First-principles data

r2SCAN+rVV10 with HSE06 band edges predicts that palladium at the hafnium position in CdI2-type HfS2 (under the most favourable growth conditions for the dopant, Δμ_Pd = -0.79 eV and Δμ_Hf = -5.1 eV relative to the elemental phases) (remark: a lower state may be missing; not checked against measurements) has a formation energy at the VBM for charge state -1 of 2.26 eV and a formation energy at the VBM for charge state -2 of 3.83 eV.

r2SCAN+rVV10 with HSE06 band edges + a hydrogenic model with r2SCAN's band mass gives silicon at the aluminum position in AlGaSb2 [P-4m2, tetragonal] (chemically ordered alloy, growth conditions giving the lowest formation energy, Δμ(Si) = 0 eV, Δμ(Al) = -0.48 eV with respect to elemental Si and Al) (remark: not converged with the cell's size; not checked against measurements) a formation energy at the VBM for charge state 0 of 1.16 eV.